DFT results

- Cs$_3$Tl$_2$AgBr$_9$ (P$\bar{3}$m1, #164): r2SCAN+rVV10 unscreened intraband plasma energy 2.02 eV, minimum Drude plasma frequency over polarization directions 1.72 eV, lowest plasmon excitation energy 18.81 eV, threshold photon energy ħω_ib for interband absorption 0.78 eV, opaque-surface solar absorptance α$_{sol}$ 80 %, visible transmittance T$_{vis}$ at a film thickness of 10 nm 71 %
- AgMgCrF6 (P-31c): r2SCAN+U bandgap pressure coefficient α$_P$ -82.6 meV/GPa, theoretical volume deformation potential of the band gap a$_V$ 4.21 eV, theoretical direct-gap volume deformation potential a$_V$ 4.13 eV, d ln M/d ln V 0.02, bulk modulus 50.9 GPa
- Y$_4$CTe$_2$ (C2/m, #12): r2SCAN+rVV10 C-site V$_{zz}$ 0.46 ×10²¹ V/m², quadrupole asymmetry parameter for carbon 0.69, Te-site V$_{zz}$ 13.5 ×10²¹ V/m², quadrupole asymmetry parameter for tellurium 0.27
- TiSnSe2 (P63/mmc): r²SCAN ε$_2$ at 3 eV excluding the intraband (Drude) term 8.0, ε$_2$ at 5 eV excluding the intraband (Drude) term 7.9
- Cu$_3$PdBr$_8$ (C2/m, #12): r2SCAN+U+rVV10 volume per atom 25.7 Å³/atom
- Sr(NH3)2I2 (C2/m): r2SCAN+rVV10 N 2p electron count per atom (filled states) 4.4, centroid of the occupied N 2p PDOS (E$_{VBM}$ = 0) -4.66 eV, H 1s electron count per atom (filled states) 0.5, centroid of the occupied H 1s PDOS (E$_{VBM}$ = 0) -6.27 eV, I 5p electron count per atom (filled states) 5.7, centroid of the occupied I 5p PDOS (E$_{VBM}$ = 0) -0.73 eV
- Cs$_2$RbBiCl$_6$ (P2$_1$/c, #14): r2SCAN+rVV10 electron effective mass m* 1.60 m0
- La$_2$Rh$_5$Cu$_5$ (Pmmm, #47): r²SCAN ε$_2$ at 0.5 eV excluding the intraband (Drude) term 75, ε$_2$ at 0.75 eV excluding the intraband (Drude) term 53, ε$_2$ at 1 eV excluding the intraband (Drude) term 45, ε$_2$ at 1.25 eV excluding the intraband (Drude) term 45, ε$_2$ at 1.5 eV excluding the intraband (Drude) term 33, ε$_2$ at 2 eV excluding the intraband (Drude) term 23